Formula & Symmetry & System & Functional & Remark & Result \\
\hline
m-HfO2 & - & Tc substituting for Hf, net spin 3 μB at charge 0 and 2 μB at charge -1 & r2SCAN & this method missed its lab check & (−/0) level relative to the valence band maximum 3.33 eV; (−/0) level's depth below the conduction band minimum 1.25 eV \\
3C-SiC & F-43m & Na interstitial & r2SCAN with HSE06 band edges + a hydrogenic model with r2SCAN's band mass & a lower state may be missing & (0/+) level relative to the valence band maximum 2.19 eV; (0/+) level's depth below the conduction band minimum 0.04 eV \\